When unstrained PbTiO3 (tetragonal perovskite, P4mm) is measured, the density is 7.97 g/cm³. When unstrained PbTiO3 (tetragonal, P4mm) is measured, a = 3.897, c = 4.144 Å. DFT (PBE) gives tetragonal perovskite lead(II) titanate (+0.8% uniaxial strain along [001]) a cell parameter a of 3.836 angstrom, a cell length c of 4.799 angstrom, a ρ_calc of 7.126 g/cm3, a mean nearest-neighbor separation of 1.993 angstrom, a minimum first-shell coordination distance d_min of Ti of 1.747 angstrom and a maximum distance from Ti to its first-shell neighbors of 1.747 angstrom.
PET-MAD-S 1.6 (machine-learned potential) predicts that PbHgS2 [R3m] (remark: without LO-TO splitting) has a top zone-centre optical mode of 273 cm^-1.
DFT (PBEsol) gives Pb2NbSnO6 [P4/mmm] a volume per atom of 13.4 A^3/atom.
r2SCAN meta-GGA predicts that SrPbCrNbO6 [F-43m] (-2.25% biaxial strain in the (001) plane) has a net spin moment of 0.30 Bohr magnetons per atom.